Crystal & Symmetry & Functional & Mean electronic relative permittivity & Long-wavelength refractive index (mean over directions) & Birefringence (extraordinary less ordinary index) \\
\hline
Ba$_3$SiSeS$_3$O & R3m & r²SCAN & 4.290 & 2.071 & -0.155 \\